We ran hybrid DFT (HSE06) on a Bi dopant on a Sn site (site 2 of 2) in Sn₃Te₄ (R3̄m, #166) (substituted fraction x = 1/12) and found that its electronic DOS in a window of about ±0.4 eV centered on the Fermi energy is 0.421 states/eV per atom.

When the (100) Sn₃K₂Te₅ surface (C2/m, #12) (13.6-Å-thick slab) is calculated with DFT (LDA), the EA is 3.56 eV.